Computed values

V10BaO17 (C2/c) was studied in r²SCAN+U (remark: the magnetic order is undecided), where its net magnetization equals 0.36 μB per atom.